First-principles data

At the DFT (LDA) level, a (100)-oriented TiO2/GeO2 superlattice in the rutile structure (1 and 1 cation planes in turn, stress-free) (remark: not checked against measurements) shows an energy with respect to 0.5 rutile TiO2 + 0.5 rutile GeO2 of 12.3 meV per formula unit.